Simulation summary

[BLYP] BaZn2O3 [Immm] (remark: doubtful: it includes the strain energy of another functional's geometry): enthalpy of formation = -1.79 eV/atom
[SevenNet-0 (machine-learned potential)] TiGa₂ [#65]: enthalpy of formation = -0.47 eV/atom
[r2SCAN+rVV10] Zr₄SnSe₆Te₄ [#156]: enthalpy of formation = -1.15 eV/atom
[DFT (PBEsol)] Sc₄Ag₂AuAl [#166]: enthalpy of formation = -0.49 eV/atom
[HSE06 hybrid DFT] Ag₂Zn₃Al₃ [#155]: enthalpy of formation = -0.02 eV/atom
[PET-OMat-S (machine-learned potential)] ordered CdS₀.₈Se₀.₂ [#87]: enthalpy of formation = -0.50 eV/atom
[r2SCAN meta-GGA] PtAl2SnO6 [R3]: enthalpy of formation = -1.89 eV/atom
[r2SCAN meta-GGA] ScNiO3 [R3c]: enthalpy of formation = -2.43 eV/atom
[r2SCAN meta-GGA] HgZn₂S₂Te [#156]: enthalpy of formation = -0.54 eV/atom
[MACE-MPA-0 (machine-learned potential)] La₂CoPtC [#123]: enthalpy of formation = -0.59 eV/atom
[DFT-LDA] Mn2Ga2Si [P-3m1]: enthalpy of formation = -0.18 eV/atom
[PET-OMat-S (machine-learned potential)] Zn₅SnS₅Se [#6]: enthalpy of formation = -0.67 eV/atom
[DFT-LDA] HfTi₂N [#65] (remark: doubtful: it includes the strain energy of another functional's geometry): enthalpy of formation = -1.20 eV/atom
[MACE-MPA-0 (machine-learned potential)] Pb₇S₂Se₂Te₃ [#166]: enthalpy of formation = -0.49 eV/atom
[PET-OMat-S (machine-learned potential)] Co₅Pt₂ [#12]: enthalpy of formation = -0.06 eV/atom
[DFT (PBEsol)] Y₂WMoGe₂C [#8]: enthalpy of formation = -0.58 eV/atom
[DFT-LDA] Ta₂W₃Ru₄ [#164] (remark: doubtful: it includes the strain energy of another functional's geometry): enthalpy of formation = 0.08 eV/atom
[r2SCAN meta-GGA] Co₄PdSi₅ [#83] (remark: doubtful: it includes the strain energy of another functional's geometry): enthalpy of formation = -0.27 eV/atom
[DFT (PBEsol)] SrY₄Te₅ [#166]: enthalpy of formation = -1.44 eV/atom
[DFT (PBEsol)] Ti₄MnAu₃ [#123]: enthalpy of formation = -0.41 eV/atom
[PBEsol+SOC] MoAlGe [#107]: enthalpy of formation = -0.24 eV/atom
[DFT (PBEsol)] PdRu6 [R-3m]: enthalpy of formation = 0.12 eV/atom
[r2SCAN meta-GGA] ZnIn2Se4 [P-42m]: enthalpy of formation = -0.76 eV/atom
[r2SCAN meta-GGA] ordered Mo₀.₅W₀.₅CuRh [#44]: enthalpy of formation = 0.21 eV/atom
[r2SCAN+rVV10] C₂₀H₈Cl₂Mn₂O₈S₂ [#2]: enthalpy of formation = -0.39 eV/atom
[DFT (PBEsol)] ordered FeSi₄As₁.₅P₂.₅ [#1], 42% unlike-species pairs, P1 ordering: enthalpy of formation = -0.28 eV/atom
[MACE-MPA-0 (machine-learned potential)] Zn₃PbTe₄ [#221]: enthalpy of formation = -0.16 eV/atom
[MACE-MPA-0 (machine-learned potential)] Ru₃RhPt₂ [#156]: enthalpy of formation = 0.01 eV/atom
[r2SCAN+rVV10] PtWS4 [R-3m]: enthalpy of formation = -0.53 eV/atom
[HSE06+D3(BJ)] C₂₂H₂₄S₄ [#2] (remark: doubtful: the cell isn't fully relaxed): enthalpy of formation = -0.07 eV/atom
[WC] MgSc₃O [#65] (remark: doubtful: it includes the strain energy of another functional's geometry): enthalpy of formation = -1.33 eV/atom
[PET-MAD-S 1.6+D3(BJ) (machine-learned potential)] CsCuSe [#63]: enthalpy of formation = -0.81 eV/atom